Simulation summary

Crystal, Symmetry, System, Method, Remark, ²⁷Al isotropic hyperfine coupling constant [MHz], ²⁷Al anisotropic hyperfine constant b (A∥ = a + 2b) [MHz]
wurtzite aluminum nitride, P6_3mc, "nitrogen–germanium defect pair (N(i)–Ge(Al)), charge -1, spin 1/2, about Cs symmetry, nucleus: Al with 4 N at 1.89 to 1.91 Å, 2.72 Å from the atom with the most spin, mean of 2 alike", PBEsol on HSE06 geometries, this charge is never the stable one; the isotropic part lacks core polarization, -5.26, 2.61